First-principles data

Crystal	Symmetry	Functional	Enthalpy of formation [eV per atom]
CoPtNi3	R3m	PBEsol	0.05